Crystal; Space group; Case; Method; Remark; Result
D019 Fe3Ga; P63/mmc; +1.6% biaxial strain in the (10-10) plane; PBEsol+DMFT; -; "largest local d moment surviving at long times in the paramagnet 1.678 μB; maximum instantaneous local moment of a d shell 2.274 μB"
LiSb3O4Cl2; Amm2; -; DFT-r2SCAN; -; atomic volume 16.5 A^3/atom
Ca2InSbO6; C2/m; -1.6% biaxial strain in the (100) plane; DFT-r2SCAN; -; "maximum first-shell bond length around oxygen 2.405 Å; strain perpendicular to the (100) plane 1.398 %"
CsKPdGe2; P-6m2; +2% biaxial strain in the (10-10) plane; DFT-PBEsol; -; atomic volume 42.1 A^3/atom
InGaSe2; P3m1; +4.5% shear strain between [11-20] and [0001]; r2SCAN+rVV10; -; "E_strain 1.516 meV per atom; shearing stress (τ) 0.364 GPa"
Nb2Ni3RhAl6; I4mm; at 5 GPa; DFT-r2SCAN; -; change in cell volume -2.727 %
TiSi3C4; Amm2; -; DFT-PBEsol; doubtful; hole effective mass m_h* harmonically averaged over directions 1.313 m0
CaC2N2Se2; C2/c; -; DFT-PBEsol; -; atomic volume 18.2 A^3/atom
La2RhNi2; Immm; -; r2SCAN+rVV10; -; density of states within about 0.2 eV of the Fermi energy 0.792 states/eV per atom
MoSi2-type HfPd2; -; -; r2SCAN+D3(BJ)-ATM; -; atomic volume 16.7 A^3/atom
GaAl2B2N5; Imm2; -; revTPSS; doubtful; hole effective mass m_h* harmonically averaged over directions 0.675 m0
Sr5Bi2O2; P4/mmm; -; mBEEF; -; atomic volume 29.4 A^3/atom